Computed values

Formula & Space group & Functional & Electronic contribution to the dielectric constant from r2SCAN \\
\hline
Ag₄Sb₂O₅ & Pnna, No. 52 & r²SCAN & 5.86 \\